| Crystal | Case | Method | Remark | Result |
|---|---|---|---|---|
| threefold-coordinated Si atom (O_3≡Si•) near the interface of SiO2 on Si(001) (model 3) | 3.6 Å into the amorphous SiO2 from interface 2 | HSE06 | one site in one model | net spin moment of the cell at charge -1 0.00 μ_B; length of the shortest bond formed by the Si atom, with O, charge state -1 1.73 Å; intrinsic atomic orbital (IAO) partial charge of Si in charge state -1 0.82 e |
| threefold-coordinated Si atom with one dangling bond and three C neighbours, near the interface between SiO2 and 4H-SiC(1-100) | 0.4 Å into the 4H-SiC from interface 2 | HSE06 | one site in one model | net spin moment of the cell at charge +1 0.00 μ_B; length of the shortest bond formed by the Si atom, with O, charge state +1 1.761 Å; intrinsic atomic orbital (IAO) partial charge of Si in charge state +1 1.27 e |
| near-interfacial V_O defect with one N atom added, a-SiO2 on a-InGaZnO4, model #2 | 0.4 Å into the amorphous SiO2 from interface 1 | HSE06 | one site in one model | net spin moment of the cell at charge -1 0.00 μ_B; length of the shortest bond formed by the N atom, with Si, charge state -1 1.671 Å; intrinsic atomic orbital (IAO) partial charge of N in charge state -1 -1.10 e |
| V_O with added F near the a-Al2O3/a-InGaZnO4 interface | 6.6 Å into the amorphous InGaZnO4 from interface 2 | HSE06 | one site in one model | net spin moment of the cell at charge +1 0.00 μ_B; length of the shortest bond formed by the F atom, with Ga, charge state +1 2.036 Å; intrinsic atomic orbital (IAO) partial charge of F in charge state +1 -0.56 e |
| complex of two neighboring Cl_S defects, one in each S plane, in free-standing single-layer 2H-MoS2 | - | HSE06 | the spin is unsure; may be a broken-symmetry spin state; such sites, shapes and spins missed their lab check | μ_spin, net, at charge -1 1 μ_B |
| Cr_B in free-standing monolayer h-BN | - | HSE06 | such sites, shapes and spins missed their lab check | μ_spin, net, at charge +1 2 μ_B; nearest-neighbor distance of the Cr atom (to N) in the +1 charge state 1.75 Å; QB(Cr) at q = +1 1.67 e; μ_spin, net, at charge 0 3 μ_B; nearest-neighbor distance of the Cr atom (to N) in the 0 charge state 1.82 Å; QB(Cr) at q = 0 1.53 e |